Computed values

crystal, symmetry, case, theory, result
InSiTe3, P-31m, "Re substituting for Si, 16.7% Re", r2SCAN+rVV10, lattice constant a 7.087 Å; c 7.182 Å; mean dopant-site bond length (CN = 4) 2.478 Å; per-atom volume change ΔV/V0 -0.124 %
Sn4PtS5Se5, Cm, -, r2SCAN+D3(BJ), lattice constant a 22.74 Å; cell parameter along the b axis 3.716 Å; c 8.808 Å; crystal density 5.654 g/cc; ⟨dNN⟩ 2.549 Å; β (conventional cell) 104.8 degrees
Nb3Si5C8, P3m1, "Sb substituting for Si (site 5 of 5), 6.67% Sb", r2SCAN meta-GGA, lattice constant a 3.197 Å; c 21.80 Å; mean dopant-site bond length (CN = 4) 2.209 Å; per-atom volume change ΔV/V0 1.901 %
Nb3Cr3C, Fd-3m, "Ti substituting for Cr (6-fold site), 1 in 12", r2SCAN meta-GGA, lattice constant a 11.54 Å; mean dopant-site bond length (CN = 6) 2.547 Å; per-atom volume change ΔV/V0 1.157 %
wurtzite-derived WZn3N4, -, "P_N (site 3 of 3), P doping level: 6.25%", HSE06 hybrid DFT, lattice constant a 6.616 Å; cell parameter along the b axis 5.728 Å; c 5.379 Å; mean dopant-site bond length (CN = 4) 2.286 Å; per-atom volume change ΔV/V0 3.644 %
ordered Hf0.6Ti0.4S2, -, "Se_S (site 3 of 5) in a sheet, sublattice concentration 1/20", r2SCAN meta-GGA, lattice constant a 3.580 Å; cell parameter along the b axis 15.54 Å; out-of-plane distance between the outermost atoms 3.015 Å; mean dopant-site bond length (CN = 3) 2.571 Å; per-atom area change ΔA/A0 0.418 %
AuIr2Ta2, "P4/mbm, No. 127", "Ti_Ta, Ti doping level: 8.33%", r2SCAN meta-GGA, lattice constant a 7.579 Å; c 2.928 Å; mean dopant-site bond length (CN = 12) 2.876 Å; per-atom volume change ΔV/V0 -0.441 %
AuLa4Br5, "C2/m, No. 12", "I_Br (site 2 of 3), sublattice concentration 1/15", r2SCAN meta-GGA, lattice constant a 19.14 Å; cell parameter along the b axis 4.266 Å; c 8.945 Å; mean dopant-site bond length (CN = 3) 3.282 Å; per-atom volume change ΔV/V0 1.052 %
Al2CO, I-42d, -, r2SCAN meta-GGA, lattice constant a 4.407 Å; c 9.170 Å
InSrBa2O, "P4/mmm, No. 123", "Rb_Ba, sublattice concentration 1/12", r2SCAN meta-GGA, lattice constant a 5.613 Å; c 5.056 Å; mean dopant-site bond length (CN = 2) 2.956 Å; per-atom volume change ΔV/V0 0.538 %
CdZnTe2, P1, "Li substituting for Zn (site 1 of 3), 1 in 6", r2SCAN meta-GGA, lattice constant a 4.425 Å; cell parameter along the b axis 7.381 Å; c 11.89 Å; mean dopant-site bond length (CN = 4) 2.702 Å; per-atom volume change ΔV/V0 -0.022 %
Co9Fe2Mn, "P4/mmm, No. 123", "Ni_Fe, Ni doping level: 25%", r2SCAN meta-GGA, lattice constant a 2.506 Å; c 21.37 Å; mean dopant-site bond length (CN = 12) 2.506 Å; per-atom volume change ΔV/V0 -0.687 %
Ga6N2P3As, "Cm, No. 8", -, r2SCAN meta-GGA, lattice constant a 6.321 Å; cell parameter along the b axis 10.97 Å; c 6.329 Å; crystal density 4.915 g/cc; ⟨dNN⟩ 2.133 Å; β (conventional cell) 109.1 degrees
ScZn2Ge, P4/mmm, "In substituting for Ge, 1 in 8", r2SCAN meta-GGA, lattice constant a 3.972 Å; c 4.199 Å; mean dopant-site bond length (CN = 12) 2.890 Å; per-atom volume change ΔV/V0 1.500 %
MoCs2F5, "P4/mmm, No. 123", -, r2SCAN meta-GGA, lattice constant a 6.639 Å; c 4.151 Å
hexagonal TiZnO3, -, "Pb_Ti, sublattice concentration 1/8", r2SCAN meta-GGA, lattice constant a 5.123 Å; c 13.94 Å; mean dopant-site bond length (CN = 6) 2.171 Å; per-atom volume change ΔV/V0 2.523 %